With r²SCAN+rVV10 shifted to the HSE06 gap, we obtain for AgF₂ (space group No. 64) a refractive index in the long-wavelength limit of 2.13, an ε∞ of 4.53, an index of refraction at 589 nm of 2.45, a long-wavelength refractive-index anisotropy of 0.659, a birefringence at 589 nm of 1.045 and a photon energy hν at the 1 per micron onset of direct absorption of 2.75 eV.
Calculations on BaCeCl₅ (space group No. 15) with HSE06 hybrid DFT yield a largest unsigned sphere-projected magnetic moment among cerium sites of 0.98 μ_B.
Calculations on V5Ru6Rh (space group Immm) with r2SCAN meta-GGA yield an E_f of -0.27 eV/atom.
With r2SCAN meta-GGA, we obtain for TiW₂Ir₉ (space group No. 123) an ε2^inter(3 eV) of 37 and an ε2^inter(5 eV) of 13.
Calculations on ZrGa₃Al₂ (space group No. 65) with r2SCAN meta-GGA yield a Re(ε) at 633 nm of -5.0 and an imaginary part of the dielectric function at 633 nm of 27.
With r²SCAN+U, we obtain for Li6Co2O7 (space group P-1) an electron effective mass m* along a direction tilted 6° from the reciprocal axis b* of 1.3 m_0, an electron mass in a direction 20° away from the perpendicular to the b–c plane of 7.2 m_0 and an electron mass 11° off the c-axis of 18 m_0.
Calculations on LiIn2S3Br (space group R-3m) with HSE06 hybrid DFT yield a calculated band-gap energy of 2.72 eV.
Calculations on SnGe3S4 (space group Pm) with r²SCAN+rVV10 yield a pressure coefficient of the band gap dE_g/dP of -61.6 meV/GPa, a calculated band gap volume deformation potential of 1.70 eV, a calculated direct band gap deformation potential ∂Eg,dir/∂ln V of 0.99 eV and a K of 27.7 GPa.